Task: estimate the r2SCAN result for tetragonal intermetallic Rh8Pd (I4/mmm).
Answer: volume 13.8 Å³/atom

Q: What does r2SCAN give for orthorhombic erbium ruthenium silicide ErRuSi (Pnma)?
A: The volume is 17.4 Å³/atom.

Q: What does r2SCAN give for tetragonal lanthanum cobalt nickel silicide LaCoNiSi2 (I-4m2)?
A: The volume is 16.3 Å³/atom.

Task: estimate the r2SCAN result for PtAg6Au5 (Immm).
Answer: volume 17.1 Å³/atom